crystal; space group; system; measured; theory; result
Ge1 Hf1 Te1; P4/nmm, no. 129; -; density = 9.88 g/cm³ (tetragonal, X-ray density); r2SCAN meta-GGA; "density 8.83 g/cm³; energy above competing phases -23 meV/atom; cohesive energy 4.93 eV/atom; states at Fermi level 0.20 per eV per atom"
F5 K5 O6 Ti3; P2_1/m, no. 11; without spin polarization; -; r2SCAN+rVV10; "density 3.32 g/cm³; cohesive energy 5.29 eV/atom"
Bi1 Li2 Na1; Fm-3m, no. 225; -; -; r2SCAN meta-GGA; "density 4.85 g/cm³; energy above competing phases -9 meV/atom; cohesive energy 2.23 eV/atom"
BeThN2; Cmc21; -; BeThN2 (hexagonal): density = 9.464 g/cm³ (X-ray density); r2SCAN+rVV10; "density 7.97 g/cm³; cohesive energy 6.54 eV/atom"
CaRh2Be2; I4/mmm; -; -; r2SCAN meta-GGA; "density 5.90 g/cm³; cohesive energy 4.49 eV/atom; states at Fermi level 0.383 per eV per atom"
AuCd; P-6m2; -; AuCd (trigonal, P31m): density = 14.02 g/cm³ (298 K, X-ray density, X-ray diffraction); r2SCAN meta-GGA; "density 13.44 g/cm³; cohesive energy 2.38 eV/atom; states at Fermi level 0.282 per eV per atom"
Cd2 I1 P2 Sb1; C2/c, no. 15; -; -; r2SCAN+rVV10; "density 5.48 g/cm³; energy above competing phases 14 meV/atom; cohesive energy 2.61 eV/atom"
Bi2 Pt1; Fm-3m, no. 225; -; Bi2 Pt1 (pyrite, Pa-3): density = 13.526 g/cm³ (298 K); r2SCAN+rVV10; "density 13.07 g/cm³; energy above competing phases 70 meV/atom; cohesive energy 3.94 eV/atom; states at Fermi level 0.36 per eV per atom"
CuTh2Te6; P21/m; -; -; r2SCAN+rVV10; "density 7.65 g/cm³; energy above competing phases -9 meV/atom; cohesive energy 4.56 eV/atom; states at Fermi level 0.10 per eV per atom"
H4 Ni1 Ta5; P-4m2, no. 115; -; -; r2SCAN meta-GGA; "density 14.43 g/cm³; energy above competing phases 124 meV/atom; cohesive energy 5.48 eV/atom; states at Fermi level 0.50 per eV per atom"
CsGaH4; Imm2; -; -; r2SCAN meta-GGA; "density 2.76 g/cm³; energy above competing phases 27 meV/atom; cohesive energy 2.40 eV/atom"
Al1 Si1 Te3; P-31m, no. 162; -; -; r2SCAN+rVV10; "density 4.99 g/cm³; energy above competing phases -26 meV/atom; cohesive energy 3.54 eV/atom"